Crystal & System & Functional & Remark & Result \\
\hline
clean W(110) & reaction [C11H19O2]* + HfCp(NMe2)3 → NMe2* + [C11H19O2]Hf(C5H5)(NMe2)2* (HfCp(NMe2)3 = (cyclopentadienyl)tris(dimethylamido)hafnium) at a full inhibitor layer of 2,2,6,6-tetramethyl-3,5-heptanedione (enol) (bound by Hthd → C11H19O2* + ½ H2; 1.3 per nm²), 1.48 nm² periodic slab model & rev-vdW-DF2//r2SCAN+rVV10 & not checked against measurements; from a constrained structure, not a true saddle & energy of the transition state with respect to the separated reactants 5.58 eV; activation barrier relative to the adsorbed state 6.18 eV \\
a-SiO₂ with an OH site density of 4.1 sites/nm² & reaction O-H* + RuO4 → O-RuO3(OH)* at a full inhibitor layer of trimethoxy(phenyl)silane (bound by SiPh(OMe)3 + H* → SiC8H11O2* + CH4O; 2.1 per nm²), 1.45 nm² periodic slab model & r2SCAN+rVV10 & not checked against measurements; one patch of a glass that a learned potential made; the slab has a lower form & energy of the transition state with respect to the separated reactants 0.84 eV; activation barrier relative to the adsorbed state 1.37 eV; transition-state energy difference between the inhibited and uninhibited surfaces (inhibited − uninhibited, each at its best site) 0.20 eV; E(adsorbed products) − E(separated reactants) 0.64 eV \\
clean Ru(0001) & reaction [C2F3O2]* + Ru(EtCp)2 → EtCp* + [C2F3O2]Ru(EtCp)* (Ru(EtCp)2 = bis(ethylcyclopentadienyl)ruthenium) at a full inhibitor layer of CF3COOH (bound by CF3COOH → C2O2F3* + ½ H2; 6.3 per nm²), less one molecule per cell,, 1.57 nm² periodic slab model & rev-vdW-DF2//r2SCAN+rVV10 & not checked against measurements; from a constrained structure, not a true saddle & energy of the transition state with respect to the separated reactants 5.24 eV; activation barrier relative to the adsorbed state 6.08 eV \\
a-Al₂O₃ with an OH site density of 7.2 sites/nm² & reaction O-[C4H12NSi]* + MoCp2H2 → O-MoH(C5H5)2* + [C4H12NSi]H (MoCp2H2 = bis(cyclopentadienyl)dihydridomolybdenum) at a full inhibitor layer of bis(dimethylamino)dimethylsilane (bound by SiMe2(NMe2)2 + H* → SiC4H12N* + C2H7N; 1.8 per nm²), 1.11 nm² periodic slab model & optB88-vdW//r2SCAN+rVV10 & not checked against measurements; from a constrained structure, not a true saddle; one patch of a glass that a learned potential made; the slab has a lower form; the true top may be higher & energy of the transition state with respect to the separated reactants 2.21 eV; activation barrier relative to the adsorbed state 2.99 eV \\
a-HfO₂ with an OH site density of 6.7 sites/nm² & reaction O-H* + Hf(NMe2)4 → O-Hf(NMe2)3* + HNMe2 (Hf(NMe2)4 = tetrakis(dimethylamido)hafnium) at a full inhibitor layer of 1,2,4-triazole (bound by triazole + OH* → C2H2N3* + H2O; 4.2 per nm²), less one molecule per cell,, 1.19 nm² periodic slab model & r2SCAN+rVV10 & not checked against measurements; one patch of a glass that a learned potential made; the top may be a constrained point on the way into the layer & energy of the transition state with respect to the separated reactants -0.74 eV; transition-state energy difference between the inhibited and uninhibited surfaces (inhibited − uninhibited, each at its best site) 1.31 eV \\
amorphous Si₃N₄ with surface densities of 4.3 NH₂ and 4.3 NH per nm² & reaction [C3H6Cl2Si]H* + RuO4 → [C3H6Cl2Si]ORuO2(OH)* at a full inhibitor layer of trichloro(propyl)silane (bound by Si(nPr)Cl3 + H* → SiC3H7Cl2* + HCl; 2.6 per nm²), less one molecule per cell,, 1.16 nm² periodic slab model & HSE06-D3(BJ)//r2SCAN+rVV10 & not checked against measurements; from a constrained structure, not a true saddle; its edge-sharing tetrahedra may be unusually reactive; one patch of a glass that a learned potential made; the slab has a lower form & energy of the transition state with respect to the separated reactants -0.14 eV; activation barrier relative to the adsorbed state 0.36 eV \\
clean Cu(111) & reaction [C5H7O2]* + HfCpCl3 → Cl* + [C5H7O2]Hf(C5H5)Cl2* (HfCpCl3 = trichloro(cyclopentadienyl)hafnium) at a full inhibitor layer of acetylacetone (enol) (bound by Hacac → C5H7O2* + ½ H2; 2.7 per nm²), 1.48 nm² periodic slab model & r2SCAN+rVV10 & not checked against measurements; from a constrained structure, not a true saddle; the top may be a constrained point on the way into the layer & energy of the transition state with respect to the separated reactants -0.10 eV \\
clean TiN(100) surface & reaction [C6H6N]* + Mo(C6H6)2 → [C6H6N]Mo(C6H6)* + C6H6 at a full inhibitor layer of aniline (bound by aniline → C6H6N* + ½ H2; 4.5 per nm²), 1.78 nm² periodic slab model & r2SCAN+rVV10 & not checked against measurements; a structure isn't fully relaxed; from a constrained structure, not a true saddle & energy of the transition state with respect to the separated reactants 5.17 eV; activation barrier relative to the adsorbed state 5.77 eV \\